{"compound": "Ir1 Ni1 O4", "space_group": "#13", "system": "(001) surface, 5.0 Å film", "method": "LDA", "theoretical bandgap [eV]": 0.0}
{"compound": "Ge2 Sb1 Sc4", "space_group": "#122", "system": "substitutional As on the Sb site (AsSb), 1 in 4", "method": "HSE06", "near-Fermi-level density of states (DOS, window half-width ≈ 0.4 eV) [states/eV per atom]": 0.652}
{"compound": "Au1 S2 Sc1 Se1 Sn1", "space_group": "#63", "system": "(010) surface, 7.0 Å film", "method": "PET-MAD-S 1.6 (machine-learned potential)", "surface energy per unit area [J/m2]": 0.2}
{"compound": "Ga1 O4 V1", "space_group": "#63", "system": "(110) surface, 9.2 Å film", "method": "vdW-DF-C09", "theoretical bandgap [eV]": 0.5}
{"compound": "Sr2SnSe4", "space_group": "Ama2", "method": "r²SCANh", "theoretical largest spacing between adjacent energy levels near the Fermi level [eV]": 2.994, "theoretical gap between the highest occupied and lowest unoccupied levels [eV]": 2.994}
{"compound": "Al1 As2 Ga3 P1 Sb1", "space_group": "#1", "method": "HSE06", "mean interatomic distance between aluminum and its 4 nearest neighbouring atoms [Å]": 2.486}
{"compound": "Co1 Pd2", "space_group": "#71", "system": "(001) surface, 16.2 Å film", "method": "PBEsol", "mean nearest-neighbor separation [Å]": 2.605, "film thickness (nucleus to nucleus) [Å]": 14.69, "minimum interatomic distance [Å]": 2.585}
{"compound": "C1 Cr1 N1 Ti1", "space_group": "#99", "method": "SevenNet-l3i5 (machine-learned potential)", "single-crystal elastic constant C44 [GPa]": 95.59, "Poisson's ratio from the Hill-averaged bulk and shear moduli": 0.272, "longitudinal acoustic velocity (polycrystalline average) [km/s]": 8.075, "transverse wave speed cT in a polycrystalline solid [km/s]": 4.517, "Debye characteristic temperature from elastic data [K]": 708.7}
{"compound": "Au2 In2 Pd3 Sn1", "space_group": "#160", "system": "substitutional Pt on the Pd site (PtPd) (next to 4 Au, 4 In and 3 Pd), 8.33% Pt", "method": "HSE12s", "near-Fermi-level density of states (DOS, window half-width ≈ 0.4 eV) [states/eV per atom]": 0.276}
{"compound": "MAX-phase Ta₂GaC", "system": "substitutional P on the C site (PC), 1 in 8", "method": "r²SCAN", "a [Å]": 3.152, "c lattice constant [Å]": 13.52, "doped-site bond distance d_avg, averaged over the 6 nearest neighbours [Å]": 2.329, "relative change in mean atomic volume [%]": 2.686}
{"compound": "Ta3NbRu2", "space_group": "Amm2", "method": "r²SCAN", "E_f [eV/atom]": -0.3}
{"compound": "Sr3Au2Sn2", "space_group": "C2/m", "system": "(001) surface, 7.6 Å film", "method": "PBEsol", "theoretical bandgap [eV]": 0.0}
{"compound": "Cs1 Li2 Sb1", "space_group": "#59", "system": "(100) surface, 19.1 Å film", "method": "HSE06", "electron affinity [eV]": 2.1}
{"compound": "Sc4RuCo", "space_group": "I422", "system": "neutral Co vacancy, 24-atom cell, from the pure elements", "method": "r²SCAN", "formation energy E_f [eV]": 1.1}
{"compound": "C4 Hf2 Nb1 Ti1", "space_group": "#160", "system": "neutral Hf on the Nb site (HfNb), 32-atom cell, from the pure elements", "method": "OFR2", "remark": "doubtful: it includes the strain energy of another functional's geometry", "formation energy E_f [eV]": -0.8}
{"compound": "Al2 Ga1 N7 Sc4", "space_group": "#8", "system": "neutral Sc vacancy (VSc) (site 1 of 4), 28-atom cell", "method": "MVS", "remark": "doubtful: the moment doesn't fit the electron count, so bands are partly filled on this k-mesh", "net spin magnetisation per cell [μB]": 1.805, "largest single-site spin moment (m_max) [μB]": 0.302}
{"compound": "In1 La1 Rh1", "space_group": "#157", "system": "neutral In vacancy (VIn), 27-atom cell", "method": "r²SCAN+SOC", "near-Fermi-level density of states (DOS, window half-width ≈ 0.4 eV) [states/eV per atom]": 0.698}
{"compound": "Au1 Pt4", "space_group": "#87", "system": "(100) surface, 9.4 Å film", "method": "r²SCAN", "near-Fermi-level density of states (DOS, window half-width ≈ 0.2 eV) [states/eV per atom]": 1.525}
{"compound": "Al2 Ga5 P7", "space_group": "#160", "system": "neutral Ga vacancy (VGa) (site 5 of 5), 42-atom cell, from the pure elements", "method": "LDA", "remark": "doubtful: it includes the strain energy of another functional's geometry", "formation energy E_f [eV]": 4.5}
{"compound": "C2 Hf2 Ti1", "space_group": "#12", "system": "(001) surface, 5.9 Å film", "method": "PBEsol+DMFT", "largest long-lived d-shell local moment in the paramagnetic state [μB]": 0.136, "maximum equal-time d-shell moment [μB]": 1.574, "mass enhancement m*/m": 1.100}
{"compound": "Co4 Fe5 Si3", "space_group": "#44", "method": "PBEsol", "remark": "doubtful", "spin polarisation in the vicinity of the Fermi level [%]": -20.19}
{"compound": "Be1 S3 Se1 Zn3", "space_group": "#160", "method": "PET-MAD-S 1.6 (machine-learned potential)", "arithmetic mean of the Voigt and Reuss shear moduli [GPa]": 40.27, "E_VRH [GPa]": 102.5, "ω_max(Γ) of the simulation cell [cm⁻¹]": 498.4, "enthalpy of mixing ΔH_mix from the P4̄3m end members BeZn₃Se₄ and BeZn₃S₄ [meV/atom]": 9.193, "Poisson's ratio from the Hill-averaged bulk and shear moduli": 0.273, "longitudinal acoustic velocity (polycrystalline average) [km/s]": 5.558}
{"compound": "Au1 Rb1 Te3 U1", "space_group": "#63", "system": "(110) surface, 4.2 Å film", "method": "HISS", "net magnetization [Bohr magnetons per atom]": 0.3}
{"compound": "As2 Cu2 Hf1", "space_group": "#164", "system": "substitutional Si on the As site (SiAs), 1 in 18", "method": "r²SCAN+SOC", "remark": "doubtful: it includes the strain energy of another functional's geometry", "substitution energy [eV]": 0.5}
{"compound": "B3 Ir1", "space_group": "#194", "method": "r²SCAN+SOC", "near-Fermi-level density of states (DOS, window half-width ≈ 0.2 eV) [states/eV per atom]": 0.363}
{"compound": "Rh1 Ru1 Zr4", "space_group": "#123", "system": "(110) surface, 4.6 Å film", "method": "PBEsol", "surface energy per unit area [J/m2]": 1.9}
{"compound": "Co2 Fe1 Mn1 Ni4", "space_group": "#99", "system": "substitutional Zn on the Ni site (ZnNi) (next to 4 Co, 4 Fe and 4 Ni), 1 in 16", "method": "r²SCAN", "a [Å]": 3.511, "c lattice constant [Å]": 7.236, "doped-site bond distance d_avg, averaged over the 12 nearest neighbours [Å]": 2.516, "relative change in mean atomic volume [%]": 0.554}
{"compound": "4Hb-TaS2", "space_group": "P63/mmc", "system": "Nb substituting for Ta (site 1 of 2), 1 in 12", "method": "SevenNet-l3i5 (machine-learned potential)", "remark": "doubtful: it includes the strain energy of another functional's geometry", "substitution energy [eV]": 0.1}
{"compound": "Ga3As2N", "space_group": "Cmc21", "method": "r²SCAN", "arithmetic mean of the Voigt and Reuss shear moduli [GPa]": 61.20, "E_VRH [GPa]": 152.4, "enthalpy of mixing ΔH_mix from the P63mc end members GaN and GaAs [meV/atom]": 128.7, "Poisson's ratio from the Hill-averaged bulk and shear moduli": 0.245, "Vickers hardness (empirical model) [GPa]": 9.241, "longitudinal acoustic velocity (polycrystalline average) [km/s]": 5.648}
{"compound": "Ag4 Ca1 Ga2 Zn1", "space_group": "#166", "system": "(101̄0) surface, 5.1 Å film", "method": "HSE06", "theoretical bandgap [eV]": 0.0}
{"compound": "Au1 Ru2 Y3", "space_group": "#123", "system": "substitutional Li on the Au site (LiAu), 1 in 4", "method": "PBEsol", "substitution energy [eV]": 1.4}
{"compound": "Au2 Ga1 La2", "space_group": "#127", "method": "LDA", "theoretical bandgap [eV]": 0.0}